Calculated properties

When Ti3Co13 [P-6m2] is calculated with r²SCAN (remark: doubtful), the magnetic moment is 1.01 Bohr magnetons per atom.

We ran LAK on OsCuC5N6O [I4mm] and found that its magnetic moment is 0.07 Bohr magnetons per atom.

When FePd8 [I4/mmm] is calculated with r²SCAN, the magnetic moment is 0.70 Bohr magnetons per atom.

We ran GGA-PBEsol on orthorhombic perovskite ScVO3 ([010] axis strained uniaxially by +1%) and found that its magnetic moment is 0.40 Bohr magnetons per atom.

When hexagonal Ni3In (+4.5% biaxial strain parallel to (0001)) is calculated with DFT-LDA, the magnetic moment is 0.08 Bohr magnetons per atom.

We ran DFT-LDA on alpha-oxygen (O) (-1.5% biaxial strain parallel to (100)) and found that its magnetic moment is 1.00 Bohr magnetons per atom.

When ordered Hf0.5Zr0.5IrCoPb [P-4m2] is calculated with HSE (remark: doubtful: it relaxed to a cell whose proportions differ from the given one's by over 8%), the magnetic moment is 0.50 Bohr magnetons per atom.

When LaCe2In2 [Imm2] (+1.6% uniaxial strain along [100], other dimensions held) is calculated with GGA-PBEsol, the magnetic moment is 0.29 Bohr magnetons per atom.

We ran DFT-LDA on Fe5Al3 [Im-3m] (+2% biaxial strain in the (001) plane) and found that its magnetic moment is 0.53 Bohr magnetons per atom.

We ran TASK on Co12Cu3Pd [P-6m2] and found that its magnetic moment is 1.38 Bohr magnetons per atom.

We ran r²SCAN on TaNbMn2Ni4 [P4/mmm] (+1% uniaxial strain along [001]) and found that its magnetic moment is 0.70 Bohr magnetons per atom.

When B2 MnPd (-2% biaxial strain parallel to (111)) is calculated with r²SCAN (remark: not the ground state), the magnetic moment is 2.28 Bohr magnetons per atom.

When CrCoNi6 [I4/mmm] is calculated with GGA-PBEsol, the magnetic moment is 0.44 Bohr magnetons per atom.

When Mn2FeNi3 [P4/mmm] is calculated with GGA-PBEsol, the magnetic moment is 1.08 Bohr magnetons per atom.

When Sr2HfIrO6 [C2/m] (at 10 GPa) is calculated with WC, the magnetic moment is 0.09 Bohr magnetons per atom.

We ran WC on Fe2Si [P-3m1] (+1.6% uniaxial strain along [0001]) and found that its magnetic moment is 0.67 Bohr magnetons per atom.

We ran GAM on La2Co2NiPt [Pmma] (ordered, space group Pmma, 0% unlike pairs) and found that its magnetic moment is 0.37 Bohr magnetons per atom.

When Sr2RuAlSe6 [Fm-3m] is calculated with DFT-LDA, the magnetic moment is 0.05 Bohr magnetons per atom.

When La3CoInS7 [P63] (ferromagnetic (0001) sheets with alternating magnetization) is calculated with GGA-PBEsol, the magnetic moment is 0.08 Bohr magnetons per atom.

When FeCo2Ni9 [P4/mmm] (at 2 GPa) is calculated with HSE (remark: doubtful: the cells may be in different spin or electronic states, so their differences needn't come from the stated change), the magnetic moment is 1.17 Bohr magnetons per atom.

We ran r2SCAN+rVV10 on W2MnTe4Se2 [P3m1] (remark: not the ground state) and found that its magnetic moment is 0.33 Bohr magnetons per atom.

We ran HSE on Fe3Co3Ni [I4mm] (+1.2% biaxial strain in the (110) plane) and found that its magnetic moment is 2.18 Bohr magnetons per atom.

When Ru3Ni7 [C2/m] is calculated with r²SCAN, the magnetic moment is 0.97 Bohr magnetons per atom.

We ran HSE on manganese(II) fluoride (MnF2) [I4/mmm] and found that its magnetic moment is 0.00 Bohr magnetons per atom.